Simulation summary

- NbMo2SiC4 in P3m1: SevenNet-l3i5 (machine-learned potential) (remark: doubtful: it relaxed to a cell whose proportions differ from the given one's by over 8%) elastic constant C<sub>44</sub> 50.06 GPa, Hill-averaged Poisson ratio 0.411, longitudinal acoustic velocity (polycrystalline average) 7.092 km/s, transverse elastic wave velocity in the polycrystal 2.757 km/s, Θ<sub>D</sub> (elastic) 402.0 K
- Ga<sub>5</sub>In<sub>3</sub>P<sub>8</sub> in P3m1: GFN1-xTB (tight binding) elastic constant C<sub>44</sub> 27.05 GPa, Hill-averaged Poisson ratio 0.295, theoretical Vickers hardness (H<sub>v</sub>, empirical model) 5.104 GPa, longitudinal acoustic velocity (polycrystalline average) 5.303 km/s, transverse elastic wave velocity in the polycrystal 2.860 km/s, Θ<sub>D</sub> (elastic) 331.2 K
- BaCaSe2 in R-3m: PET-OMAD-S (machine-learned potential) elastic constant C<sub>44</sub> 34.47 GPa, Hill-averaged Poisson ratio 0.253, longitudinal acoustic velocity (polycrystalline average) 4.077 km/s, transverse elastic wave velocity in the polycrystal 2.344 km/s, Θ<sub>D</sub> (elastic) 249.3 K
- Ba4N2ClI in R-3m: PET-OMat-S (machine-learned potential) elastic constant C<sub>44</sub> 18.57 GPa, Hill-averaged Poisson ratio 0.287, longitudinal acoustic velocity (polycrystalline average) 3.495 km/s, transverse elastic wave velocity in the polycrystal 1.911 km/s, Θ<sub>D</sub> (elastic) 202.6 K
- TaV<sub>2</sub>MoO<sub>6</sub> in R3: SevenNet-l3i5 (machine-learned potential) elastic constant C<sub>44</sub> 63.51 GPa, Hill-averaged Poisson ratio 0.330, longitudinal acoustic velocity (polycrystalline average) 5.709 km/s, transverse elastic wave velocity in the polycrystal 2.879 km/s, Θ<sub>D</sub> (elastic) 420.2 K
- Hf<sub>2</sub>OSe in P6<sub>3</sub>/mmc: SevenNet-0 (machine-learned potential) (remark: doubtful: it relaxed to a cell whose proportions differ from the given one's by over 8%) elastic constant C<sub>44</sub> 74.22 GPa, Hill-averaged Poisson ratio 0.337, longitudinal acoustic velocity (polycrystalline average) 4.650 km/s, transverse elastic wave velocity in the polycrystal 2.307 km/s, Θ<sub>D</sub> (elastic) 312.1 K
- LaAlSn<sub>2</sub> in P-3m1: PET-MAD-S 1.6 (machine-learned potential) elastic constant C<sub>44</sub> 22.29 GPa, Hill-averaged Poisson ratio 0.349, longitudinal acoustic velocity (polycrystalline average) 3.808 km/s, transverse elastic wave velocity in the polycrystal 1.835 km/s, Θ<sub>D</sub> (elastic) 201.9 K
- CdMg<sub>3</sub>S<sub>3</sub>Se in R3m: SevenNet-0 (machine-learned potential) elastic constant C<sub>44</sub> 15.39 GPa, Hill-averaged Poisson ratio 0.343, longitudinal acoustic velocity (polycrystalline average) 5.021 km/s, transverse elastic wave velocity in the polycrystal 2.457 km/s, Θ<sub>D</sub> (elastic) 281.7 K
- CaPt<sub>3</sub>Al<sub>2</sub> in P6/mmm: PET-OMat-S (machine-learned potential) elastic constant C<sub>44</sub> 62.54 GPa, Hill-averaged Poisson ratio 0.265, longitudinal acoustic velocity (polycrystalline average) 4.634 km/s, transverse elastic wave velocity in the polycrystal 2.621 km/s, Θ<sub>D</sub> (elastic) 331.2 K
- LaZrPd<sub>2</sub>Sb<sub>2</sub> in P-3m1: SevenNet-0 (machine-learned potential) elastic constant C<sub>44</sub> 26.73 GPa, Hill-averaged Poisson ratio 0.391, longitudinal acoustic velocity (polycrystalline average) 3.892 km/s, transverse elastic wave velocity in the polycrystal 1.649 km/s, Θ<sub>D</sub> (elastic) 194.4 K
- Cd4Zn4S5Se3 in P3m1: PET-MAD-S 1.6 (machine-learned potential) elastic constant C<sub>44</sub> 17.16 GPa, Hill-averaged Poisson ratio 0.343, longitudinal acoustic velocity (polycrystalline average) 4.247 km/s, transverse elastic wave velocity in the polycrystal 2.075 km/s, Θ<sub>D</sub> (elastic) 242.0 K
- SrB<sub>2</sub>C<sub>2</sub> in P4/mbm: DFT-PBEsol elastic constant C<sub>44</sub> 57.39 GPa, Hill-averaged Poisson ratio 0.215, longitudinal acoustic velocity (polycrystalline average) 8.260 km/s, transverse elastic wave velocity in the polycrystal 4.976 km/s, Θ<sub>D</sub> (elastic) 722.5 K
- TaCo<sub>4</sub>Al<sub>5</sub> in P4/mmm: SevenNet-0 (machine-learned potential) elastic constant C<sub>44</sub> 86.43 GPa, Hill-averaged Poisson ratio 0.375, longitudinal acoustic velocity (polycrystalline average) 6.217 km/s, transverse elastic wave velocity in the polycrystal 2.778 km/s, Θ<sub>D</sub> (elastic) 399.7 K
- In<sub>4</sub>GaAs<sub>3</sub>Sb<sub>2</sub> in R3m: SOGGA elastic constant C<sub>44</sub> 21.28 GPa, Hill-averaged Poisson ratio 0.312, theoretical Vickers hardness (H<sub>v</sub>, empirical model) 3.375 GPa, longitudinal acoustic velocity (polycrystalline average) 3.804 km/s, transverse elastic wave velocity in the polycrystal 1.989 km/s, Θ<sub>D</sub> (elastic) 214.9 K
- TiVRu<sub>2</sub>Si<sub>4</sub> in P4/mmm: PET-OMat-S (machine-learned potential) elastic constant C<sub>44</sub> 48.73 GPa, Hill-averaged Poisson ratio 0.385, longitudinal acoustic velocity (polycrystalline average) 6.106 km/s, transverse elastic wave velocity in the polycrystal 2.638 km/s, Θ<sub>D</sub> (elastic) 374.9 K
- CdPtSn in F-43m: DFT (LDA) elastic constant C<sub>44</sub> 28.16 GPa, Hill-averaged Poisson ratio 0.398, longitudinal acoustic velocity (polycrystalline average) 3.700 km/s, transverse elastic wave velocity in the polycrystal 1.526 km/s, Θ<sub>D</sub> (elastic) 186.7 K
- NaYPoTe in R-3m: PET-MAD-S 1.6+D3(BJ) (machine-learned potential) elastic constant C<sub>44</sub> 19.99 GPa, Hill-averaged Poisson ratio 0.232, longitudinal acoustic velocity (polycrystalline average) 3.176 km/s, transverse elastic wave velocity in the polycrystal 1.876 km/s, Θ<sub>D</sub> (elastic) 195.8 K
- Bi<sub>2</sub>ScAlO<sub>6</sub> in R-3: PET-OMat-S (machine-learned potential) elastic constant C<sub>44</sub> 64.36 GPa, Hill-averaged Poisson ratio 0.240, longitudinal acoustic velocity (polycrystalline average) 5.376 km/s, transverse elastic wave velocity in the polycrystal 3.144 km/s, Θ<sub>D</sub> (elastic) 446.8 K
- NaLiTe in F-43m: AM05 elastic constant C<sub>44</sub> 10.99 GPa, Hill-averaged Poisson ratio 0.283, longitudinal acoustic velocity (polycrystalline average) 3.535 km/s, transverse elastic wave velocity in the polycrystal 1.944 km/s, Θ<sub>D</sub> (elastic) 211.6 K
- CsRbK<sub>2</sub>CuAs<sub>2</sub> in R3m: MACE-MPA-0 (machine-learned potential) elastic constant C<sub>44</sub> 3.15 GPa, Hill-averaged Poisson ratio 0.323, longitudinal acoustic velocity (polycrystalline average) 2.814 km/s, transverse elastic wave velocity in the polycrystal 1.440 km/s, Θ<sub>D</sub> (elastic) 139.8 K
- CdHg3S3Se in R3m: SevenNet-0 (machine-learned potential) elastic constant C<sub>44</sub> 10.18 GPa, Hill-averaged Poisson ratio 0.380, longitudinal acoustic velocity (polycrystalline average) 3.080 km/s, transverse elastic wave velocity in the polycrystal 1.356 km/s, Θ<sub>D</sub> (elastic) 150.4 K
- Ba2Ag in I4/mmm: PET-OMAD-S (machine-learned potential) elastic constant C<sub>44</sub> 10.40 GPa, Hill-averaged Poisson ratio 0.232, longitudinal acoustic velocity (polycrystalline average) 2.338 km/s, transverse elastic wave velocity in the polycrystal 1.381 km/s, Θ<sub>D</sub> (elastic) 132.3 K
- Au2CdSiTe4 in I-42m: DFT (r2SCAN) elastic constant C<sub>44</sub> 21.84 GPa, Hill-averaged Poisson ratio 0.360, longitudinal acoustic velocity (polycrystalline average) 3.245 km/s, transverse elastic wave velocity in the polycrystal 1.516 km/s, Θ<sub>D</sub> (elastic) 162.0 K
- tetragonal ordered ZnS$_{0.25}$Se$_{0.25}$Te$_{0.5}$ in I$\bar{4}$2m: Stillinger-Weber (force field) elastic constant C<sub>44</sub> 37.48 GPa, Hill-averaged Poisson ratio 0.324, longitudinal acoustic velocity (polycrystalline average) 4.909 km/s, transverse elastic wave velocity in the polycrystal 2.507 km/s, Θ<sub>D</sub> (elastic) 286.4 K